{"compound": "cyclic CCHCH(O)CHCH adsorbed on the Ir(100) surface", "method": "rev-vdW-DF2", "d(O_ads–Ir_surf), shortest [Å]": 2.13, "d(C_ads–Ir_surf), shortest [Å]": 2.07, "d_O–C of the adsorbed species [Å]": 1.48, "r_max(C–C), adsorbate-internal bonds [Å]": 1.55}
{"compound": "CC(CF₃)O* → CF₃CO* + C* on Rh(100)", "method": "rev-vdW-DF2", "remark": "this method missed its lab check", "activation barrier relative to the adsorbed reactant [eV]": 0.73}